Calculated properties

Within G0W0@ωB97X-D3(BJ)//ωB97X-D3(BJ), gaseous CuCl(vtms) (name: chloro(vinyltrimethylsilane)copper) (remark: not checked against measurements) is found to have a BE of occupied level 13 (levels counted from the highest, degeneracies grouped) of 14.4 eV, a BE of occupied level 14 (levels counted from the highest, degeneracies grouped) of 14.8 eV, a BE of occupied level 15 (levels counted from the highest, degeneracies grouped) of 15.3 eV, a BE of occupied level 16 (levels counted from the highest, degeneracies grouped) of 16.1 eV, a BE of occupied level 17 (levels counted from the highest, degeneracies grouped) of 17.2 eV and a BE of occupied level 18 (levels counted from the highest, degeneracies grouped) of 20.1 eV.
Within G0W0@ωB97X-D3(BJ)//ωB97X-D3(BJ), gaseous VO(OEt)3 (name: triethoxooxovanadium) (remark: not checked against measurements) is found to have a BE of occupied level 13 (levels counted from the highest, degeneracies grouped) of 20.3 eV, a BE of occupied level 14 (levels counted from the highest, degeneracies grouped) of 24.0 eV, a BE of occupied level 15 (levels counted from the highest, degeneracies grouped) of 27.8 eV and a BE of occupied level 16 (levels counted from the highest, degeneracies grouped) of 30.2 eV.
Within G0W0@ωB97X-D3(BJ)//ωB97X-D3(BJ), gaseous SH(NEt2) (name: (diethylamido)hydridosulfur) is found to have a BE of occupied level 13 (levels counted from the highest, degeneracies grouped) of 19.3 eV.
Within G0W0@ωB97X-D3(BJ)//ωB97X-D3(BJ), gaseous [CuCl]2 (name: copper monochloride dimer) (remark: not checked against measurements) is found to have a BE of occupied level 13 (levels counted from the highest, degeneracies grouped) of 13.5 eV and a BE of occupied level 14 (levels counted from the highest, degeneracies grouped) of 24.2 eV.
Within G0W0@ωB97X-D3(BJ)//ωB97X-D3(BJ), gaseous WCl(NH2) (name: amidochlorotungsten) (remark: not checked against measurements; a ground state's spin is unsure) is found to have a BE of occupied level 13 (levels counted from the highest, degeneracies grouped) of 16.9 eV, a BE of occupied level 14 (levels counted from the highest, degeneracies grouped) of 23.9 eV and a BE of occupied level 15 (levels counted from the highest, degeneracies grouped) of 26.5 eV.
gaseous BH(OtBu) (name: (tert-butoxo)hydridoboron) was studied in G0W0@ωB97X-D3(BJ)//ωB97X-D3(BJ) (remark: not checked against measurements), where its BE of occupied level 13 (levels counted from the highest, degeneracies grouped) equals 16.0 eV, its BE of occupied level 14 (levels counted from the highest, degeneracies grouped) equals 17.1 eV, its BE of occupied level 15 (levels counted from the highest, degeneracies grouped) equals 19.9 eV, its BE of occupied level 16 (levels counted from the highest, degeneracies grouped) equals 22.9 eV, its BE of occupied level 17 (levels counted from the highest, degeneracies grouped) equals 25.7 eV and its BE of occupied level 18 (levels counted from the highest, degeneracies grouped) equals 31.9 eV.
Within G0W0@ωB97X-D3(BJ)//ωB97X-D3(BJ), gaseous HfCp(NMe2)2 (name: (cyclopentadienyl)bis(dimethylamido)hafnium) (remark: not checked against measurements) is found to have a BE of occupied level 13 (levels counted from the highest, degeneracies grouped) of 15.7 eV, a BE of occupied level 14 (levels counted from the highest, degeneracies grouped) of 17.5 eV, a BE of occupied level 15 (levels counted from the highest, degeneracies grouped) of 17.9 eV, a BE of occupied level 16 (levels counted from the highest, degeneracies grouped) of 19.6 eV, a BE of occupied level 17 (levels counted from the highest, degeneracies grouped) of 22.5 eV and a BE of occupied level 18 (levels counted from the highest, degeneracies grouped) of 22.6 eV.
Within G0W0@ωB97X-D3(BJ)//ωB97X-D3(BJ), gaseous BMe(NMe2)2 (name: bis(dimethylamino)(methyl)borane) is found to have a BE of occupied level 13 (levels counted from the highest, degeneracies grouped) of 16.3 eV and a BE of occupied level 14 (levels counted from the highest, degeneracies grouped) of 17.1 eV.